Computed values

At the r2SCAN level, a dilute La solute in HfTi2N4 (Cmcm) shows an enthalpy of solution of La substituting for Hf of -1.04 eV, an enthalpy of solution of La substituting for Hf at the solubility limit of 2.88 eV and a La_Hf defect relaxation volume ΔV_rel of 11.1 Å³.